DFT results

With AM05, we obtain for Ba2 Hf1 O6 Zr1 (P4/mmm, no. 123) a bulk modulus B of 159 GPa. With PET-OMat-S (machine-learned potential), we obtain for C1 N2 Nb1 W2 (Cm, no. 8) (ordered Cm structure with 67% unlike-atom pairs) a bulk modulus B of 313 GPa. With PBE+D3(BJ), we obtain for In2TeSe (R3m) a bulk modulus B of 25 GPa. With MACE-MPA-0 (machine-learned potential), we obtain for Sn3SiO8 (P2) a bulk modulus B of 201 GPa. With DFT (PBEsol), we obtain for wurtzite SiGe a bulk modulus B of 82 GPa. With PW91, we obtain for Br3 Rb1 Sn1 (Pm3̄m, no. 221) (pressure: 2 GPa) a bulk modulus B of 28 GPa. With PET-OMat-S (machine-learned potential), we obtain for Fe3Co3Cd2C2 (P4mm) a bulk modulus B of 175 GPa. With MACE-MPA-0+D3(BJ) (machine-learned potential), we obtain for Ga1 In1 N4 Y2 (R3m, no. 160) (remark: doubtful: the cell is unstable against strain in DFT) a bulk modulus B of 163 GPa. Calculations on Bi1 Ge1 Mg1 N1 (P3m1, no. 156) with MACE-MPA-0 (machine-learned potential) yield a bulk modulus B of 34 GPa. Calculations on wurtzite LiBr (P63mc) with DFT (PBE) yield a bulk modulus B of 19 GPa. In experiments on LiBr (Fm-3m), the bulk modulus is 23.8 GPa. With PET-OMat-S (machine-learned potential), we obtain for B2 IrAl (Pm3̄m, no. 221) a bulk modulus B of 229 GPa. With DFT (PBEsol), we obtain for C1 O8 Sn3 (C2, no. 5) a bulk modulus B of 115 GPa. With DFT (PBE), we obtain for Al1 P3 Sb2 (P3̄m1, no. 164) a bulk modulus B of 83 GPa. Calculations on Li1 S2 Y1 (R3̄m, no. 166) (in the LiScS₂ lattice) with DFT (PBEsol) yield a bulk modulus B of 88 GPa. With SevenNet-0 (machine-learned potential), we obtain for As1 Fe1 I1 (Pmn2₁, no. 31) a bulk modulus B of 117 GPa. With MACE-MPA-0 (machine-learned potential), we obtain for Ir1 Pd1 Sc1 (Imma, no. 74) a bulk modulus B of 156 GPa. With GFN1-xTB (tight binding), we obtain for C3 Ge1 Ti4 (P4̄3m, no. 215) a bulk modulus B of 107 GPa. Calculations on CdHg3Te4 (P-43m) with PET-MAD-S 1.6 (machine-learned potential) yield a bulk modulus B of 38 GPa. Calculations on In2 Lu1 Si1 (P4/mmm, no. 123) with PW91 yield a bulk modulus B of 64 GPa. With PET-OMAD-S (machine-learned potential), we obtain for In1 N4 Sc2 Y1 (Cm, no. 8) a bulk modulus B of 178 GPa. Calculations on Ge1 Ni4 Si3 (Pm, no. 6) with MACE-MPA-0 (machine-learned potential) yield a bulk modulus B of 157 GPa. Calculations on Cu2 Lu1 Tl1 (Fm3̄m, no. 225) with DFT (PBEsol) yield a bulk modulus B of 100 GPa. Calculations on SnGeSi2O8 (Cmmm) with DFT (r2SCAN) yield a bulk modulus B of 268 GPa. Calculations on Cu1 F1 Ge1 P1 (P4/mmm, no. 123) (in the SnCuPF lattice) with PET-MAD-S 1.6 (machine-learned potential) yield a bulk modulus B of 38 GPa.